With PET-MAD-S 1.6 (machine-learned potential), we obtain for LiZrCu4 (F-43m) (+4.5% shear strain between [110] and [001]) a lowest zone-centre optic mode frequency (negative when imaginary) of 115.5 cm-1.
Calculations on Ra2MgCaSe4 (P2/m) with PET-MAD-S 1.6+D3(BJ) (machine-learned potential) yield a lowest zone-centre optic mode frequency (negative when imaginary) of 46.55 cm-1.
Calculations on InAlBAs3 (P3m1) with LDA yield a lowest zone-centre optic mode frequency (negative when imaginary) of 45.18 cm-1.
Calculations on ScSeCl (F-43m) with SevenNet-0+D3(BJ) (machine-learned potential) yield a lowest zone-centre optic mode frequency (negative when imaginary) of 129.3 cm-1.
With r²SCAN, we obtain for lithium thallium gallium sulfide (Li2TlGaS4) (I-4) a lowest zone-centre optic mode frequency (negative when imaginary) of 79.19 cm-1, a relative permittivity εr (electronic contribution, averaged over directions) of 5.257, an orientationally averaged refractive index in the long-wavelength limit of 2.293 and an optical birefringence (extraordinary minus ordinary) of 0.098.
Calculations on intermetallic NbRhCoZn (I-4m2) (pressure: 20 GPa) with HSE06 yield a lowest zone-centre optic mode frequency (negative when imaginary) of 192.1 cm-1.
Calculations on CuGa3P2Se2 (P-4m2) with MACE-MPA-0 (machine-learned potential) yield a lowest zone-centre optic mode frequency (negative when imaginary) of 55.14 cm-1.
Calculations on L12 TiPt3 (pressure: 8 GPa) with HSE06 yield a lowest zone-centre optic mode frequency (negative when imaginary) of 110.5 cm-1.
Calculations on Rb2HfBr4I2 (C2/m) (constrained to the Rb2TiBr4I2 lattice) with PET-OMat-S (machine-learned potential) yield a lowest zone-centre optic mode frequency (negative when imaginary) of 16.75 cm-1.
Calculations on Mo2SSe2Te (R3m) (biaxially strained by +1.2% in the (0001) plane) with rVV10 yield a lowest zone-centre optic mode frequency (negative when imaginary) of 26.50 cm-1.
Calculations on Cd2SSe (I-42d) with r²SCAN yield a lowest zone-centre optic mode frequency (negative when imaginary) of 46.43 cm-1, an average lattice thermal conductivity at room temperature of 8.557 W/(m K), an in-plane (⊥ c) lattice thermal conductivity at room temperature of 8.319 W/(m K), a lattice thermal conductivity parallel to c (300 K) of 9.033 W/(m K) and a κl,avg (300 K, no isotope scattering) of 8.844 W/(m K).
Calculations on lithium copper aluminum selenide (LiCuAl2Se4) (I-4) with LC-ωPBE yield a lowest zone-centre optic mode frequency (negative when imaginary) of 73.00 cm-1.
Calculations on GeS2 (germanium disulfide) (P42/nmc) with r2SCAN+D3(BJ) yield a lowest zone-centre optic mode frequency (negative when imaginary) of 26.35 cm-1, an average lattice thermal conductivity at room temperature of 26.07 W/(m K), an in-plane (⊥ c) lattice thermal conductivity at room temperature of 38.50 W/(m K), a lattice thermal conductivity parallel to c (300 K) of 1.223 W/(m K) and a κl,avg (300 K, no isotope scattering) of 27.63 W/(m K).
With SevenNet-l3i5 (machine-learned potential), we obtain for Ge6Se2Te3S (C2) (constrained to the Sn6Se2Te3S lattice) a lowest zone-centre optic mode frequency (negative when imaginary) of -97.40 cm-1.
With PBEsol, we obtain for lutetium hafnium nitride (LuHfN) (P-6m2) a lowest zone-centre optic mode frequency (negative when imaginary) of 49.72 cm-1.
Calculations on indium gold antimonide (InAu2Sb) (Pm) (+0.75% [010] uniaxial strain) with r²SCAN yield a lowest zone-centre optic mode frequency (negative when imaginary) of 28.35 cm-1.
With r²SCAN, we obtain for SbTe5 (P2/m) (+2% biaxial strain in the (001) plane) a lowest zone-centre optic mode frequency (negative when imaginary) of -55.22 cm-1.
With PET-MAD-S 1.6 (machine-learned potential), we obtain for tin lead silicide (Sn2PbSi5) (P-42m) a lowest zone-centre optic mode frequency (negative when imaginary) of 57.21 cm-1.
With PET-OMat-S (machine-learned potential), we obtain for PtAg2Cu (Cmmm) a lowest zone-centre optic mode frequency (negative when imaginary) of 50.66 cm-1.
Calculations on WSi2C3 (Imm2) (uniaxially strained by +1.5% along [001], zero transverse strain) with r²SCAN yield a lowest zone-centre optic mode frequency (negative when imaginary) of 181.8 cm-1.
Calculations on strontium silver telluride (SrAg2Te2) (I4/mmm) with LDA yield a lowest zone-centre optic mode frequency (negative when imaginary) of 69.30 cm-1.
Calculations on scandium aluminum nitride (ScAl5N6) (P3m1) with PBEsol yield a lowest zone-centre optic mode frequency (negative when imaginary) of 85.95 cm-1, a relative permittivity εr (electronic contribution, averaged over directions) of 5.088, an average lattice thermal conductivity at room temperature of 98.94 W/(m K), an in-plane (⊥ c) lattice thermal conductivity at room temperature of 129.5 W/(m K), a κl,avg (300 K, no isotope scattering) of 99.03 W/(m K) and an orientationally averaged refractive index in the long-wavelength limit of 2.256.
With PBEsol, we obtain for indium hafnium oxide (In2Hf2O7) (C2/m) a lowest zone-centre optic mode frequency (negative when imaginary) of 26.91 cm-1.
Calculations on Hg3Zn4Se7 (I-4m2) with Stillinger-Weber (force field) yield a lowest zone-centre optic mode frequency (negative when imaginary) of 29.10 cm-1.
With rVV10, we obtain for AlSiTe3 (C2/m) (+1% biaxial strain in the (001) plane) a lowest zone-centre optic mode frequency (negative when imaginary) of 58.71 cm-1.
With r²SCAN, we obtain for zirconium platinum hydride (Zr2PtH2) (I4/mmm) a lowest zone-centre optic mode frequency (negative when imaginary) of 111.3 cm-1.
Calculations on strontium calcium bromide (SrCaBr2) (R-3m) with r²SCAN yield a lowest zone-centre optic mode frequency (negative when imaginary) of 40.57 cm-1.
Calculations on barium strontium titanium oxide (BaSr2Ti3O9) (P4/mmm) with PBEsol yield a lowest zone-centre optic mode frequency (negative when imaginary) of -122.9 cm-1.
With r²SCAN, we obtain for Sc2TeSe3 (P1) (biaxially strained by -1.5% in the (010) plane) a lowest zone-centre optic mode frequency (negative when imaginary) of 52.75 cm-1.
With r²SCAN, we obtain for intermetallic MgHf2Rh (P4mm) (pressure: 6 GPa) a lowest zone-centre optic mode frequency (negative when imaginary) of 123.8 cm-1.
Calculations on intermetallic Sr3MgIn2 (P4/mmm) with PBEsol yield a lowest zone-centre optic mode frequency (negative when imaginary) of 55.34 cm-1.
Calculations on copper scandium aluminum selenide (Cu2ScAlSe4) (I-42m) with r²SCAN yield a lowest zone-centre optic mode frequency (negative when imaginary) of 56.08 cm-1, a relative permittivity εr (electronic contribution, averaged over directions) of 7.528 and an orientationally averaged refractive index in the long-wavelength limit of 2.744.